First-principles data

Within SevenNet-0 (machine-learned potential), Ca2AgInO4 (calcium silver indium oxide) (#123) is found to have a formation energy of -1.69 eV atom⁻¹.
Within vdW-DF-cx, CaZnTe2 (calcium zinc telluride) (#166) is found to have a formation energy of -0.89 eV atom⁻¹.
HfTi3O8 (Cm) (+1.2% shear strain between [001] and [010]) was studied in PBEsol, where its mean nearest-neighbor separation equals 1.868 Å, its shortest bond length from Ti to its first coordination sphere equals 1.761 Å and its longest Ti–neighbour distance in the first coordination sphere equals 2.178 Å.
HfZrGe2O8 (I-4) (+3% biaxial strain in the (100) plane) was studied in MACE-MPA-0 (machine-learned potential), where its cell volume per atom equals 11.1 Å^3/atom.